Calculated properties

Task: estimate the the Bethe-Salpeter equation for an X-ray absorption spectrum (on r2SCAN's bands) result for Tl3GaF6 [Fm-3m, #225].
Answer: BSE absorption cross-section at the first F K-edge peak 1.26 Mb

Task: estimate the the Bethe-Salpeter equation for an X-ray absorption spectrum (on r2SCAN's bands) result for SnB2O3F2 [P31m].
Answer: BSE absorption cross-section at the first F K-edge peak 1.10 Mb